When Al5Ga3As8 (space group Pmm2) is calculated with GGA-PBEsol, the harmonic average of the effective mass of holes over crystal directions is 0.172 mₑ.